Q: What does DFT-PBEsol give for MgBeHg2Te4 (space group I-42m)?
A: The heat of formation is -0.3 eV/atom.

Task: estimate the DFT-PBEsol result for Sc₄AsSe₃ (space group Cmmm).
Answer: heat of formation -1.7 eV/atom

Task: estimate the r2SCAN+D3(BJ) result for TiV₂Sb (space group P4₂/mmc).
Answer: heat of formation -0.3 eV/atom

Q: What does DFT-HSE06 give for Ti₄WC₄ (space group I4/m)?
A: The heat of formation is -0.8 eV/atom.